First-principles data

We ran r2SCAN with HSE06 band edges on Nd at the Ca position (Nd_Ca) in Ca2O7Ta2 in C2/m (remark: 4f levels left out) and found that its transition level ε(+/0) measured from the VBM is 5.07 eV and its transition level ε(+/0) measured down from the CBM is 1.18 eV.

When an As antisite on the Ga site (As_Ga) in CuAu-ordered AsGa2P in P-4m2 is calculated with HSE06 (remark: further charges may be stable), the transition level ε(2+/+) measured from the VBM is 0.58 eV, the transition level ε(2+/+) measured down from the CBM is 1.31 eV, the transition level ε(+/0) measured from the VBM is 0.95 eV and the transition level ε(+/0) measured down from the CBM is 0.94 eV.

When W at the Hf position adjacent to Mg at the Hf position (W_Hf–Mg_Hf) in monoclinic HfO2 is calculated with HSE06, the transition level ε(0/-) measured from the VBM is 3.29 eV, the transition level ε(0/-) measured down from the CBM is 2.39 eV, the transition level ε(-/2-) measured from the VBM is 4.00 eV, the transition level ε(-/2-) measured down from the CBM is 1.69 eV, the transition level ε(2-/3-) measured from the VBM is 5.35 eV and the transition level ε(2-/3-) measured down from the CBM is 0.34 eV.

When an interstitial H atom (H_i) in CaO5Ti2 in Pbam is calculated with r2SCAN with HSE06 band edges, the transition level ε(+/0) measured from the VBM is 3.69 eV, the transition level ε(+/0) measured down from the CBM is 0.60 eV, the transition level ε(0/-) measured from the VBM is 3.79 eV and the transition level ε(0/-) measured down from the CBM is 0.50 eV.

When an In antisite on the Cu site (In_Cu) in chalcopyrite CuInSe2 in I-42d is calculated with HSE06 (remark: further charges may be stable), the transition level ε(2+/+) measured from the VBM is 0.84 eV, the transition level ε(2+/+) measured down from the CBM is 0.02 eV, the transition level ε(+/0) measured from the VBM is 0.86 eV and the transition level ε(+/0) measured down from the CBM is 0.00 eV.

We ran r2SCAN with HSE06 band edges on an interstitial Li atom (Li_i) in cubic N4Zr3 and found that its transition level ε(+/0) measured from the VBM is 1.56 eV and its transition level ε(+/0) measured down from the CBM is 0.00 eV.

We ran PBE0 on Ca at the Al position adjacent to Ca at the Al position (Ca_Al–Ca_Al) in alpha-Al2O3 (remark: the host may rearrange around Ca_Al–Ca_Al(+2); the host may rearrange around Ca_Al–Ca_Al(+1)) and found that its transition level ε(2+/+) measured from the VBM is 0.67 eV.

When N at the Se position (N_Se) in CuSScSe2Sr in Cmcm is calculated with r2SCAN with HSE06 band edges (remark: further charges may be stable), the transition level ε(0/-) measured from the VBM is 0.13 eV and the transition level ε(0/-) measured down from the CBM is 1.48 eV.

When interstitial Ga (Ga_i) in hexagonal GaInO3 in P63/mmc is calculated with r2SCAN with HSE06 band edges (remark: further charges may be stable), the transition level ε(3+/+) measured from the VBM is 2.83 eV and the transition level ε(3+/+) measured down from the CBM is 0.45 eV.

When Ti at the Zr position adjacent to Si at the Zr position (Ti_Zr–Si_Zr) in monoclinic O2Zr in P21/c is calculated with r2SCAN, the transition level ε(+/0) measured from the VBM is 0.25 eV and the transition level ε(0/-) measured from the VBM is 3.27 eV.

When a Ti vacancy (V_Ti) in BaS4SrTi in P21/m is calculated with HSE06, the transition level ε(2+/0) measured from the VBM is 1.63 eV, the transition level ε(2+/0) measured down from the CBM is 1.50 eV, the transition level ε(0/2-) measured from the VBM is 1.82 eV, the transition level ε(0/2-) measured down from the CBM is 1.31 eV, the transition level ε(2-/4-) measured from the VBM is 2.70 eV and the transition level ε(2-/4-) measured down from the CBM is 0.43 eV.

We ran HSE06 on Ni at the Bi position (Ni_Bi) in Ba2Bi2O5 in P21/c and found that its transition level ε(3+/0) measured from the VBM is 0.37 eV, its transition level ε(3+/0) measured down from the CBM is 2.64 eV, its transition level ε(0/-) measured from the VBM is 0.96 eV, its transition level ε(0/-) measured down from the CBM is 2.05 eV, its transition level ε(-/2-) measured from the VBM is 2.75 eV and its transition level ε(-/2-) measured down from the CBM is 0.26 eV.